First-principles data

PBEsol ΔSCF on r2SCAN+rVV10 geometries gives a C atom (in C6H16N, which has no bond to the surface; bonded to 2 H, N and C; one of 3 alike) of reacted NEt3 (turned into C6H16N (with H from the slab, with no bond to the surface)) on a-SiO$_2$ (4.1 OH/nm²) (θ = 0.69 nm⁻²) (remark: not checked against measurements; one small patch, and a learned potential made the glass; the surface is metastable, as it has a lower form; other products may be lower) a core-level C 1s binding-energy shift (relative to C bonded to 2 H, N and C in gaseous NEt3) of 0.64 eV.